compound; space group; case; theory; remark; result
MnFe2Al3; P4/mmm; -; SevenNet-l3i5 (machine-learned potential); -; bulk modulus 140 GPa
PdSn3Bi3; I4mm; -; AM05; -; density of states within about 0.2 eV of the Fermi level 0.551 states/eV per atom
MgCd3Zn2Te6; P3m1; -; DSH; -; computed band gap 2.1 eV
Ru4Fe2NiAl7; C2/m; -; HISS; -; "density of states within about 0.4 eV of the Fermi level 0.168 states/eV per atom; spin polarisation near the Fermi level -12.20 %; largest spin moment on one atom 2.702 μB"
Na2TlNbO4; I-42m; (110) biaxial strain, ε = +1%; DFT-r2SCAN; -; mean electron effective mass 0.65 electron masses
Mg3Y4Ga; P4/mmm; -; r2SCAN-L; -; density of states within about 0.2 eV of the Fermi level 0.937 states/eV per atom
C5FeSe5; C2/c; +2% (100) biaxial strain, out-of-plane dimension fixed; DD-RSH-CAM; -; computed smallest direct gap 2.988 eV
Mn5Ga6; Immm; -; DFT-r2SCAN; doubtful; formation energy -0.2 eV per atom
CaGaSn; P63/mmc; external pressure of 3 GPa; DFT-r2SCAN; -; "lattice constant a 4.414 Å; lattice constant c 17.17 Å; density 5.240 g/cm³; mean distance to the nearest neighbour 2.825 Å; shortest distance from Ca to its first shell of neighbours 2.929 Å; longest distance from Ca to its first shell of neighbours 3.206 Å"
CoGaGe; P4/nmm; +2.4% (001) biaxial strain, out-of-plane dimension fixed; PBEsol+DMFT; -; "largest lasting moment of a d shell in the paramagnet 0.327 μB; largest instantaneous moment of a d shell 1.392 μB; mass enhancement of the quasiparticles 1.565"
Pb5CdSeTe5; P3m1; -; DFT-PBEsol; -; hole mass (harmonic mean over directions) 0.186 m_e
Rh5AgP; P4/mmm; -; DFT-PBEsol; -; volume 14 Å³ per atom
Cu2Ga3Sn; Cmmm; -; DFT-PBEsol; -; density of states within about 0.2 eV of the Fermi level 0.390 states/eV per atom
TaIr3Ga2; P4/mmm; at 5 GPa; LDA (VWN); -; density of states within about 0.2 eV of the Fermi level 0.275 states/eV per atom
Ru4CoIr7; C2; -; DFT-PBEsol; -; "lattice constant a 8.858 Å; lattice constant b 8.023 Å; lattice constant c 4.632 Å; density 18.53 g/cm³; mean distance to the nearest neighbour 2.644 Å; β of the conventional cell 99.98 °"
IrAsTe; Pca21; -2.25% [010] uniaxial strain; PET-MAD-S 1.6 (machine-learned potential); -; volume 20 Å³ per atom